{"compound": "4H-SiC", "space_group": "P63mc", "system": "Ru_Si center, 4H polytype, charge +1, spin 1/2, on the hexagonal site of Si, about C1 symmetry, nucleus: Si with 4 C at 1.88 to 1.90 Å, 3.12 Å from the atom with the most spin", "method": "r2SCAN on HSE06 geometries", "remark": "sensitive to the k-mesh; the isotropic part lacks core polarization", "isotropic ²⁹Si hyperfine coupling a [MHz]": -11.5, "axial ²⁹Si hyperfine coupling b (A∥ = a + 2b) [MHz]": -3.88}
{"compound": "β-Si3N4", "space_group": "P63/m", "system": "B on Si's site next to Mg on Si's site, charge 0, spin 1/2, about C1 symmetry, nucleus: Si with 4 N at 1.70 to 1.92 Å, 2.72 Å from the atom with the most spin", "method": "PBEsol on HSE06 geometries", "remark": "the isotropic part lacks core polarization", "isotropic ²⁹Si hyperfine coupling a [MHz]": -40.4, "axial ²⁹Si hyperfine coupling b (A∥ = a + 2b) [MHz]": -3.81}